DFT results

Sr5Mo2N7 (P-1), holes | r²SCAN + SOC (remark: The undoped crystal's own electrons and holes change the coefficient by 10 μV/K or more up to 10¹⁸ per cm³ at 900 K, and the second set's often at heavier doping and lower temperature too. Those values hang on the gap, and on giving electrons and holes the same relaxation time. r2SCAN usually makes a gap too narrow. HSE06 gives these bands a gap of 2.09 eV; The holes are so heavy that they may hop rather than move in bands, which the calculation assumes) | S (600 K, doping 1e+18 cm⁻³) 696 μV K⁻¹ | S (600 K, doping 1e+19 cm⁻³) 497 μV K⁻¹ | S (600 K, doping 1e+20 cm⁻³) 298 μV K⁻¹ | S (600 K, doping 1e+21 cm⁻³) 80 μV K⁻¹